Simulation summary

[LAK] BaRh2B2 (I4/mmm), neutral B interstitial, 25-atom cell: mean density of states in a window of roughly ±0.4 eV centred on EF = 0.326 states/eV per atom
[LAK] potarite (PdHg) (P4/mmm): mean density of states in a window of roughly ±0.4 eV centred on EF = 0.277 states/eV per atom
[optB88-vdW] molybdenum ruthenium germanide MoRuGe2 (P21): mean density of states in a window of roughly ±0.4 eV centred on EF = 0.714 states/eV per atom, ΔH_mix relative to RuGe (P213) and MoGe (P213) = 16.72 meV/atom
[r²SCAN] intermetallic MgZn3Ga2 (Immm), Sn_Mg, sublattice concentration 1/6: mean density of states in a window of roughly ±0.4 eV centred on EF = 0.278 states/eV per atom
[GGA-PBEsol] Hf4CN2 (P1): mean density of states in a window of roughly ±0.4 eV centred on EF = 0.287 states/eV per atom
[GGA-PBEsol] NiAs-type SnCu, Pd_Sn, sublattice concentration 1/16: mean density of states in a window of roughly ±0.4 eV centred on EF = 0.349 states/eV per atom
[optB88-vdW] cobalt tungsten silicide Co2WSi2 (I4/mmm): mean density of states in a window of roughly ±0.4 eV centred on EF = 0.707 states/eV per atom
[GGA-PBEsol] intermetallic Fe3Pt4Ni5 (P-4m2), neutral C_i, calculated in a cell of 48 atoms: mean density of states in a window of roughly ±0.4 eV centred on EF = 0.951 states/eV per atom, spin polarisation in the vicinity of the Fermi level = -53.96 %, cell spin magnetic moment = 53.39 μ_B, maximum site-projected spin moment = 3.061 μ_B
[MS-PBEl] intermetallic Sr2MgAl7 (P-4m2), Si_Al (site 3 of 5), sublattice concentration 1/28: mean density of states in a window of roughly ±0.4 eV centred on EF = 0.242 states/eV per atom
[LDA] tin nickel selenide SnNi2Se3 (P-3m1): mean density of states in a window of roughly ±0.4 eV centred on EF = 0.550 states/eV per atom
[MS-PBEl] Os3O6BrCl5 (Fmm2) (remark: doubtful: the average over energy may be far from the value at the Fermi level itself, and can even change the other way): mean density of states in a window of roughly ±0.4 eV centred on EF = 0.637 states/eV per atom
[r²SCAN+rVV10] intermetallic Nb2Fe3Co (R-3m): mean density of states in a window of roughly ±0.4 eV centred on EF = 0.996 states/eV per atom, spin polarisation in the vicinity of the Fermi level = 16.91 %, maximum site-projected spin moment = 2.604 μ_B
[r²SCAN+rVV10] ZrCoSi (P21/m) (remark: doubtful: the average over energy may be far from the value at the Fermi level itself, and can even change the other way): mean density of states in a window of roughly ±0.4 eV centred on EF = 0.645 states/eV per atom
[SOGGA] PtAu2Sn3 (R-3c), Ga substituting for Sn, 1 in 12: mean density of states in a window of roughly ±0.4 eV centred on EF = 0.390 states/eV per atom
[r²SCAN] SrCu2O3 (Cmmm), Ni substituting for Cu, 1 in 12 (remark: doubtful): mean density of states in a window of roughly ±0.4 eV centred on EF = 0.210 states/eV per atom, cell spin magnetic moment = 0.899 μ_B, maximum site-projected spin moment = 0.506 μ_B
[HISS] vanadium tin germanide V6SnGe (Pm-3), neutral Vac_Ge, calculated in a cell of 32 atoms: mean density of states in a window of roughly ±0.4 eV centred on EF = 0.699 states/eV per atom
[r²SCAN] titanium tantalum niobium carbide Ti4TaNb3C8 (C2/m): mean density of states in a window of roughly ±0.4 eV centred on EF = 0.297 states/eV per atom
[LDA] Ba3Al2GeSi (C2/c): mean density of states in a window of roughly ±0.4 eV centred on EF = 0.495 states/eV per atom
[GGA-PBEsol] Sc3Au2Cu (P-3m1), Hf substituting for Sc (next to 4 Au and 4 Cu), 16.7% Hf: mean density of states in a window of roughly ±0.4 eV centred on EF = 0.884 states/eV per atom
[TASK] intermetallic TaIrCoAl (P4mm): mean density of states in a window of roughly ±0.4 eV centred on EF = 0.555 states/eV per atom
[vdW-DF-C09] intermetallic MoPt3 (P63/mmc): mean density of states in a window of roughly ±0.4 eV centred on EF = 0.817 states/eV per atom
[GGA-PBEsol] yttrium bismuth oxide Y2BiO2 (I4/mmm), S_O, sublattice concentration 1/10: mean density of states in a window of roughly ±0.4 eV centred on EF = 0.136 states/eV per atom
[r²SCAN] intermetallic CaAg6Ga4 (P-6m2): mean density of states in a window of roughly ±0.4 eV centred on EF = 0.329 states/eV per atom
[BEEF-vdW] intermetallic Zr4NiCu (P4/mcc), neutral V_Zr, calculated in a cell of 24 atoms: mean density of states in a window of roughly ±0.4 eV centred on EF = 1.157 states/eV per atom